When gaseous Hf(CH2tBu)Cl3⁺ (doublet, rearranged, cation of: trichloro(neopentyl)hafnium) is calculated with ωB97X-D3(BJ), the zero-point energy correction is 4.132 eV. We ran ωB97X-D3(BJ) on gaseous InH(OtBu)⁻ (singlet, anion of: (tert-butoxo)hydridoindium) and found that its zero-point energy correction is 3.508 eV.